Task: estimate the r2SCAN meta-GGA result for BiCd4Na2K2As3 in I4mm.
Answer: formation enthalpy -0.5 eV per atom